First-principles data

AsBaBiCaCd (100) surface (No. 36), 9.1 Å thin film
functional: GGA-PBEsol
ionization energy: 3.71 eV

chromium disulfide (No. 160), 2D slab, thickness of 2 layers
functional: r2SCAN+D3(BJ)
ionization energy: 5.79 eV